{"compound": "Al₃Ru₅Ta₂", "space_group": "P-1", "system": "Hg-on-Al substitution (Hg_Al) (site 1 of 2), site fraction 1/9", "method": "HSE06", "substitutional energy [eV]": 3.71}
{"compound": "Al₄GaIn₃N₈", "space_group": "P3m1", "system": "neutral Li interstitial (Liᵢ), 48-atom cell, μi = μi(pure element)", "method": "SevenNet-l3i5+D3(BJ) (machine-learned potential)", "formation energy E_f [eV]": 1.08}